First-principles data

crystal, space group, method, remark, net spin moment [μB per atom], experimental value
Sc6Ta2C7, #225, r²SCAN, the magnetic order is undecided, 0.06, -
magnesium gallium selenide (MgGa2Se4), #12, r2SCAN+rVV10, -, 0.00, -
TiGeO4, Pmn21, r²SCAN, -, 0.00, -
diniobium carbide (Nb2C), #166, r²SCAN, -, 0.00, -
BaSrSF2, I4mm, r²SCAN, -, 0.00, -
Sc2MnAl3, R-3m, r²SCAN, the magnetic order is undecided, 0.00, -
AgCuZnSiS4, #7, HSE, -, 0.00, -
post-perovskite Fe2O3, Cmcm, HSE, -, 0.00, "Fe2O3 (γ, Fd-3m): saturation moment per atom = 0.48 μB (per Fe8/3O4 formula unit)"
Rb2FeSi3O9, #2, r2SCAN+U, the magnetic order is undecided, 0.27, -
CdBe7Ge7SiN16, #1, r2SCANh, -, 0.00, -
LiNi2Ge2, #164, r²SCAN, -, 0.00, -
Nb3IrB4, #187, r²SCAN, -, 0.00, -
GeMoO4, #65, r2SCAN+U, -, 0.00, -
KInTe2, #140, r2SCAN+rVV10, -, 0.00, -
Zr3NiO, #63, r²SCAN, -, 0.00, -
zirconium nitride (ZrN), #194, GGA-PBEsol, -, 0.00, -
PdGaF7, #2, rev-vdW-DF2, -, 0.00, -
Ca2ErTaO6, #146, r²SCAN, 4f moments left out, 0.00, -
magnesium germanium nitride (MgGeN2), #122, r²SCAN, -, 0.00, -
As2Te2Se, R-3m, rev-vdW-DF2, -, 0.00, -
ordered HgSe0.25S0.75, #31, r2SCANh, -, 0.00, -
Co2Sn3Te3, #14, r2SCAN+rVV10, -, 0.00, -
NaNi2Ge2, #121, r²SCAN, -, 0.00, -
LiLa3Mg2Ag3As6, R3, r²SCAN, -, 0.00, -